Calculated properties

Calculations on the (0001) surface of Rb2KAs [P63/mmc] (10.7 Å film) with r2SCAN+SOC yield a computed smallest direct gap of 0.429 eV. Calculations on a (110)-oriented surface of BiAgF4 [I41md, #109] (10.8 Å thick film) with HSE06 yield an E_vac − E_CBM of 3.2 eV. With mBEEF, we obtain for a Zr-for-Al substitution in Cr3Si-type AlMo3 (1 of 8 replaced) a ΔE_sub of 2.1 eV. With HSE06, we obtain for NdIrP [I41md] a net spin moment of 1.0 μ_B/atom.